Formula; Space group; System; Theory; Remark; Result
Sc-Ir-Cu compound Sc3Ir2Cu; P4/mmm; neutral antisite scandium on the iridium sublattice, 24 atoms per supercell, pure elements as reference; SOGGA; doubtful: it includes the strain energy of another functional's geometry; E_f 2.57 eV
CrIr2Rh; I-4m2; neutral Rh vacancy, 32-atom cell; DFT-PBEsol; -; "electronic DOS in a window of about ±0.4 eV centered on the Fermi energy 1.043 states/eV per atom; spin polarisation in the vicinity of the Fermi level 16.91 %; net magnetic moment of the simulation cell (spin only) 10.34 Bohr magnetons; largest local magnetic moment (spin contribution) 1.447 Bohr magnetons"